Computed values

Formula  Space group  Case  Theory  Remark  Result
the fcc Cu(111) / about 5 Å of melt-quenched TaN / fcc Cu(111) junction  -  the lowest in energy of 3 small samples, listed from the bottom up, close-packed rows parallel, the two leads aligned  RPBE  the same calculation in r2SCAN missed its lab check; a learned potential made the glass; the film has reacted with the leads  rigid W_sep at the weakest rigid cut 1.98 J/m^2; work of separation with relaxation, at the weakest rigid cut 1.06 J/m^2; rigid-cut work of separation, lower Cu/TaN 2.64 J/m^2; unrelaxed work of separation of the TaN/upper Cu interface 1.98 J/m^2
gas-phase dissociative ionization e⁻ + ZrCl(OMe)3 → Zr(OMe)3⁺ + Cl + 2 e⁻  -  -  B2GP-PLYP-D3(BJ)//ωB97X-D3(BJ)  not checked against measurements  0 K thermochemical threshold energy 11.04 eV
free-standing (110)-cut membrane of rutile-structured GeO2 (P42/mnm) comprising 4 cationic layers  -  2×1 cell, with 2 × (O replaced by 2 F) on each face per 36 Å² cell  one-shot HSE06 on r2SCAN+rVV10 orbitals and geometries  not checked against measurements  E_surf (mean of both faces, relative to the crystal and free HF and H2O at 0 K) 0.04 J/m^2; energy relative to the bulk rutile (P42/mnm) phase and free HF and H2O at 0 K 12.2 meV per cation; formation energy of the F-substituted slab from the clean slab and HF with loss of H2O, per O replaced by 2 F (negative if favourable) -1.099 eV; change in ionization potential relative to the bare film (from the bulk VBM, averaged over both surfaces) 1.14 eV
HfO2/SiO2 gate stack on Si(110)  -  Si dangling bond (backed by three Si, a centre of the Pb family) (charge +1; 1.2 Å into the Si from the Si/SiO2 interface at the channel's lower face; nearest its centre are Si at 0.0 Å, Si at 2.3 Å and Si at 2.3 Å) in a stack  PBEsol on HSE06 geometries  atoms' shifts narrowly missed their lab check; one small model of the interface  defect-induced initial-state Si 2p binding-energy shift averaged over 2 atoms 3.4 Å from the defect center 0.46 eV; defect-induced Si 2p BE shift in the initial-state approximation (one atom, 3.5 Å from the defect center) 0.34 eV; change in Si 2p binding energy on introducing the defect (initial-state model, 3-atom average for the lower-valued of 2 kinds of site 3.8 Å from the defect centre) 0.32 eV; initial-state Si 2p core-electron binding energy shift (ΔCEBE) induced by the defect on one atom lying 3.8 Å from its centre, the higher in value of 2 classes at that radius 0.40 eV; change in Si 2p binding energy on introducing the defect (initial-state model, 2-atom average for the lower-valued of 2 kinds of site 4.0 Å from the defect centre) 0.28 eV; initial-state Si 2p core-electron binding energy shift (ΔCEBE) induced by the defect on one atom lying 4.0 Å from its centre, the higher in value of 2 classes at that radius 0.38 eV
amorphous In-Ga-Zn-O (In:Ga:Zn = 4:2:3)  -  In atom (bonded to 6 O; 3.59 Å from the defect) at interstitial H (charge -1; as H on metal; nearest metals In at 1.8 Å, In at 2.2 Å, Zn at 2.4 Å, In at 2.5 Å and In at 3.1 Å)  HSE06 on r2SCAN geometries  such values missed their lab check, which had only other elements; a learned potential made the glass; usually not the lowest form at this charge  quadrupole coupling constant C_Q of ¹¹⁵In -311 MHz
the gas-phase reaction InCl2 → InCl + Cl  -  -  a collision-limit estimate on CCSD(T)//PBE0-D3(BJ)  not checked against measurements  maximum possible log10 k∞ at 200 °C, k∞ in s⁻¹ -3.0; maximum possible log10 k∞ at 300 °C, k∞ in s⁻¹ 0.2; maximum possible log10 k∞ at 400 °C, k∞ in s⁻¹ 2.4
Si dangling bond backed by two O and one Si near the SiO2/Si(110) interface  -  1.4 Å into the amorphous SiO2 from interface 1, total charge -1, reaction: Si-H + H in a bond of the channel → bare Si + H2  r2SCAN + harmonic transition-state theory  one path at one site in one model; the bonds that change differ from those named; only H's modes are counted; no tunnelling; the same calculation in HSE06 missed its lab check  k_H/k_D for the forward reaction at 125 °C 3.1; k_H/k_D for the forward reaction at 400 °C 2.0
cleavage of the Ga–O bond by H3PO4 in water for the GaF2(H2O)-OGa(OH)2(H2O) cluster model of Ga2O3  -  3 extra explicit H2O, [etchant] = 1 M, incoming ligand coordinates to the metal first  LC-ωPBE-D3(BJ)/SMD//B3LYP-D4  this method missed its lab check; includes the metal's uptake of water; the metal may hold too few waters; forms with a further bridge, which can be much lower, were left out  Gibbs energy ΔG of the post-reactive complex relative to the reactants at infinite separation (25 °C) -16.2 kJ/mol
a free-standing (111) film of 5 cation layers cut from polar orthorhombic (Pca21) ZrO2  -  polar axis c, at +1.5% biaxial strain, bare  r2SCAN+rVV10  not checked against measurements  mean bond length of oxygen with 2 cation neighbours on the negatively polarised face 2.01 angstrom; mean Bader charge on O atoms coordinated to 2 cations on the negatively poled surface -1.26 e; mean bond length of oxygen with 3 cation neighbours on the negatively polarised face 2.17 angstrom; mean Bader charge on O atoms coordinated to 3 cations on the negatively poled surface -1.34 e; mean bond length of oxygen with 4 cation neighbours on the negatively polarised face 2.22 angstrom; mean Bader charge on O atoms coordinated to 4 cations on the negatively poled surface -1.34 e
pristine (010) facet of Pnma NiSi (smallest lattice constant b)  -  surface Si atom (bonded to 4 Ni and Si, and to S of the adsorbate; level with the adsorbate-free surface's top heavy atom) beside reacted MeSH (split into CH3S (on Si) and H (on Si)), adsorbate coverage of 0.89 per nm²  RPBE ΔSCF on r2SCAN+rVV10 geometries  its lab check passed, but had no case like this; the thin slab distorts; the surface is metastable, as it has a lower form; other products may be lower  Fermi-referenced Si 2p3/2 XPS binding energy calibrated to a single measured peak 99.64 eV; binding energy offset of the silicon 2p3/2 photoemission peak from the substrate's own peak -0.04 eV
NH2(a) + O(a) → NH(a) + OH(a) on Al3Ti(110) (Al-terminated)  -  -  rev-vdW-DF2  -  length of the breaking N-H bond in the transition state 1.45 angstrom; transition-state H–O distance for the bond being formed 1.16 angstrom; imaginary frequency of the transition state (magnitude, rigid slab) 903 1/cm; q_ads(TS), net Bader charge -2.55 e; ZPE correction to the forward barrier -0.16 eV
aqueous conversion of [RuF2(OH)4]²⁻ (octahedral, triplet) to [RuF2(OH)4]²⁻ (octahedral, singlet)  -  -  ωB97M-V/SMD//B3LYP-D4 with no outer waters  not checked against measurements  standard ΔG at 25 °C 64.6 kJ/mol
cubic Al  Fm-3m  interstitial hydrogen (H_i)  PBEsol  not checked against measurements  formation energy above that of the most favorable H site 0.00 eV
wurtzite-type Ga0.75Sc0.25N with aluminum substituted on 33.3% of the cation sites  -  no applied stress, one SQS realization with cell contents Ga20Al16Sc12N48  r2SCAN+rVV10  -  effective CN of N 3.9; mean bond length at N sites 1.956 angstrom
reaction Ti(N(CH3)2)3(Cp)* → Ti(N(CH3)2)2(Cp)* + N(CH3)2* on Si-terminated C54-TiSi2(111)  -  -  RPBE//rev-vdW-DF2  the reactant is unbound in this method, so this means little  activation energy from the adsorbed reactant 0.64 eV
Cl⁻ formation from gas-phase CdCl by electron attachment with loss of atomic Cd  -  -  B2GP-PLYP-D3(BJ)//ωB97X-D3(BJ)  not checked against measurements  0 K thermochemical threshold energy -1.67 eV
aqueous cleavage of the Al-O bond of [Al(OH)3-OSi(OH)3]⁻ (a cluster model of a silicate of Al) by H2O2 (keeping its O-O bond)  -  3 extra explicit H2O, [etchant] = 1 M, incoming ligand coordinates to the metal first  r2SCAN-D4/SMD//B3LYP-D4  this method missed its lab check; the change with temperature is unreliable; the metal has fewer neighbors than in many solids, so may react far more easily than its film; the metal may hold too few waters; ωB97M-V's barriers on metals are below measured ones; forms with a further bridge, which can be much lower, were left out  log10 of the Eyring rate constant per bond (s⁻¹) at 80 °C and 1 M etchant 4.0
cubic zinc selenide ZnSe  F-43m  Zn-site Mn at the (111) ISF, charge state 0  PBEsol on r2SCAN geometries  not checked against measurements  ΔE_seg (site adjacent to the fault plane, nearest position, negative = segregation favored) -0.015 eV
AlN(10-10) with every surface Al capped by one NH2 and every surface N by one H  -  reaction N-AlMeCl* + NH2 → N-AlCl(CH2)* + NH3 (hydrogen abstraction by a radical; following N-H* + AlMe2Cl → N-AlMeCl* + CH4; the grafted Al is bonded to one N and one NH2 of the surface), simulation cell of area 0.93 nm²  HSE06-D3(BJ)//r2SCAN+rVV10  not checked against measurements; no other adsorption site was searched  reactant E_ad (negative for exothermic adsorption) -0.21 eV
an isolated pair of neutral Ne and Ni atoms  -  lowest electronic state found, relative to the separate atoms  scalar-relativistic ωB97M-V  not checked against measurements  interaction potential at an internuclear distance of 1 Å 40.94 eV; interaction potential at an internuclear distance of 1.1 Å 24.49 eV; interaction potential at an internuclear distance of 1.2 Å 14.62 eV; interaction potential at an internuclear distance of 1.3 Å 8.817 eV; interaction potential at an internuclear distance of 1.4 Å 5.465 eV; interaction potential at an internuclear distance of 1.5 Å 3.488 eV
the aqueous cleavage of the Si-H bond of SiH-H on an edge of a ten-atom cage cut from silicon and capped with H, as on a (100) face (a cluster model of silicon) by HF2⁻  -  3 further explicit waters, etchant at 1 mol/L, associative path  ωB97M-V/SMD//B3LYP-D4  this method missed its lab check  electronic energy of the reactant complex relative to the isolated reactants -22.3 kJ/mol; electronic energy of the adduct intermediate relative to the separated reactants -3.5 kJ/mol; electronic energy at the second saddle point (breaking Si···H bond, transfer of H) with the separated reactants taken as zero 37.3 kJ/mol; electronic energy change from the isolated reactants to the product complex -88.7 kJ/mol
amorphous In-Ga-Zn-O (In:Ga:Zn = 3:2:1)  -  Ga atom (bonded to 5 O; 3.26 Å from the defect) at interstitial H (charge +1; as a hydroxyl; nearest metals Zn at 2.4 Å, Ga at 2.5 Å, In at 2.6 Å, In at 2.9 Å and Ga at 3.0 Å)  r²SCAN  not checked against measurements; a learned potential made the glass; without the cell's charged background, about 0.2 eV higher per unit of positive charge; with the core hole its sign may differ  Ga 1s XPS binding energy shift (initial-state approximation) referenced to the mean of all Ga sites in the defect-free film 0.02 eV; initial-state gallium 1s core-electron binding energy minus that of the same atom without the defect 0.16 eV
attack of HF2⁻, accompanied by NH4⁺, that cleaves the Ti–O bond of Ti(OH)3-OTi(OH)3 (a molecular model of TiO2) in water  -  microsolvated by 3 additional H2O, c(preassociated etchant) = 1 mol/L, entering ligand first adds to the metal center  r2SCAN-D4/SMD//B3LYP-D4  this method missed its lab check; the metal has fewer neighbors than in many solids, so may react far more easily than its film; the metal may hold too few waters; ωB97M-V's barriers on metals are below measured ones; forms with a further bridge, which can be much lower, were left out  free energy of activation ΔG_act (25 °C, max. rise from reactants or any prior minimum) 48.0 kJ/mol; log10 of the Eyring rate constant per bond (s⁻¹) at 25 °C and 1 M preassociated etchant 4.4
amorphous InGaZnO4 cooled from the melt at 3 K/ps  -  13 O atoms (those within 4 Å of the defect) at an O vacancy (charge 0; the missing O was bonded to 2 Ga and 1 Zn; nearest metals Zn at 1.4 Å, Ga at 1.6 Å, Ga at 2.6 Å, Ga at 3.2 Å and Zn at 3.5 Å)  r²SCAN  not checked against measurements; a learned potential made the glass  mean O 1s ΔBE (initial state, same atoms, defective minus defect-free) -0.13 eV
Si at the coincidence interface of Mo(110) with β-Si3N4(0001)  -  one solute atom per 1.05 nm², matched at 15:2 surface cells, rotated by 19.5°, Si3N4 strained by 3.6% and 1.5%  r²SCAN  not checked against measurements; an idealized interface, with no sites tried inside the Si3N4; the fracture surfaces are metastable  ΔE_seg (free surface) for a solute moving from a bulk Mo substitutional site onto the Mo fracture surface, negative if bound -1.21 eV
Σ59 (7-13)[11-2] symmetric tilt grain boundary in CsCl-type RuAl  -  -  r²SCAN  not checked against measurements  grain boundary energy per unit area 1.746 J/m^2; interfacial excess volume per unit area 0.31 angstrom
reaction C2HF3⁺(g) → C2F3(g) + H⁺(g)  -  parent molecule: trifluoroethylene  ωB97M-V//ωB97X-D3(BJ)  not checked against measurements  E_diss at 0 K 8.67 eV
alpha-quartz SiO2  -  complex formed by oxygen-site nitrogen and interstitial copper (N_O–Cu_i), charge +1, spin 1/2, about C1 symmetry, nucleus: Si with 3 O at 1.60 to 1.64 Å and 1 N at 1.68 Å, 2.77 Å from the atom with the most spin, mean of 2 alike  PBEsol on HSE06 geometries  -  Voronoi spin population of the atom 0.005 electrons
a shorted capacitor of polar (Pca21) Hf0.5Zr0.5O2 (001) between W(110) electrodes  -  8 cation planes thick, ordered alloy, bcc W strained to fit the film, abrupt single-domain model, polarization counted from cubic fluorite, with 1/2 O added and 1/2 H added for each outermost cation at its top interface, polarized away from the top interface  PBEsol on r2SCAN+rVV10 geometries  not checked against measurements; includes any change in the interface's reconstruction  energy change from the stoichiometric interface (relative to O2 and H2 at 0 K, uncorrected) -4.36 eV per OH added
orthorhombic intermetallic Au2Al  Pnma  r2SCAN cell and atomic positions, with c > a > b  LAK  -  Sharvin conductance per unit area through the (111) plane 0.543 ×10¹⁵ S/m²
Ta  Im-3m  under a constant hydrostatic pressure of 8 GPa, in tension along [100], other stresses relaxed, stress and strain counted from the hydrostatic state  RPBE  not checked against measurements  tensile σ_ideal (first true-stress peak) 14.3 GPa; engineering tensile strain at peak stress 16.6 %
isolated P⁰–Ru⁰ atom pair  -  lowest electronic state found, head-on collision, vs. center-of-mass energy  scalar-relativistic CCSD(T)  not checked against measurements  turning-point distance for a collision energy of 1000 eV 0.535 angstrom; turning-point distance for a collision energy of 3000 eV 0.3644 angstrom